[LDA] MgHg2Zn3Te6 in Cm: orientationally averaged effective hole mass (harmonic average) = 0.102 m_0
[HISS+SOC] CuLuO2 in R-3m: calculated E_g = 4.57 eV